Calculated properties

1. C on Si's site near the interface of nitrided SiO2 on the polar faces of 4H-SiC, 0.7 Å into the 4H-SiC from interface 1, the Si face, (0001), of 4H-SiC against nitrided SiO2, at a site bonded to 3 C + 1 N: HISS (remark: one site in one model; shallow levels aren't counted) favoured charge state with the Fermi energy at the 4H-SiC VBM 1 e, stable charge state for E$_F$ at the 4H-SiC conduction band minimum -2 e